DFT results

Na2LiBN2 (C2/m) by r²SCAN → mean electron mass 0.52 m_e
KLi2SrH5 (P4/mmm) by r²SCAN → nearest neighbours (Li–H) 1.82 Å, nearest neighbours (Sr–H) 2.51 Å, nearest neighbours (K–H) 2.83 Å
Y7In3N2 (Cmmm) by r²SCAN → mean Bader charge (Y) 1.49 e, mean Bader charge (In) -2.09 e, mean Bader charge (N) -2.07 e
PtBiAs (P2_13) by r²SCAN → states at Fermi level with spin-orbit coupling 0.10 per eV per atom
CuIn2Se3I (Cm) by r2SCAN+rVV10 → volume 28 Å³/atom
TiNb2V (P4/mmm) by r²SCAN → net moment 0.0 μB/atom
Co2Ni5Pd (Pbam) by r²SCAN → resistivity times mean free path along worst axis 7.26 ×10⁻¹⁶ Ω m², spin polarisation of current 57 %
Cs2RuBr2Cl4 (I4/mmm) by r2SCAN+rVV10 → largest spin moment within a sphere 1.36 μB